Computed values

formula; symmetry; case; theory; remark; result
KLaTi2O6; C2/m, #12; +2% uniaxial strain along [010]; HSE06+BSE; doubtful; "exciton binding energy (lowest direct state) 1.310 eV; optical gap (lowest bright exciton) 3.914 eV; refractive index at λ = 589 nm from the Bethe–Salpeter equation 1.976"
CaZr2Pt3; P4/mmm; -; AM05; -; density of states N(E) averaged over approximately EF ± 0.2 eV 0.741 states/eV per atom
ordered In0.625Al0.375P; Cm, #8; -; DFT-PBEsol; -; "longitudinal sound velocity vl (polycrystalline) 5.523 km s⁻¹; polycrystalline shear wave velocity 3.019 km s⁻¹; ΘD (elastic) 350.6 K"
TaW2Mo; Immm; at 8 GPa; PET-OMAD-S (machine-learned potential); -; cell volume per atom 15.6 Å³/atom